In3AlP2SbAs (space group Cm, #8); DFT (LDA) (remark: doubtful: it includes the strain energy of another functional's geometry); energy of mixing from In3AlP2As2 and In3AlP2Sb2 in the Cmm2 structure 8.382 meV/atom